1. wurtzite AlN (P63mc), B on Al's site next to Ca on Al's site, charge 0, spin 1/2, about Cs symmetry, nucleus: Al with 4 N at 1.87 to 1.92 Å, 1.92 Å from the atom with the most spin: PBEsol on HSE06 geometries (remark: the isotropic part lacks core polarization) isotropic ²⁷Al hyperfine coupling a -20.4 MHz, axial ²⁷Al hyperfine coupling b (A∥ = a + 2b) 0.92 MHz